First-principles data

sodium indium cobalt oxide (Na3In2CoO6) (space group C2/m, No. 12)
functional: LDA+U
remark: doubtful: it includes the strain energy of another functional's geometry
alloy formation enthalpy from the R-3m parent compounds NaCoO2 and NaInO2: 47.20 meV/atom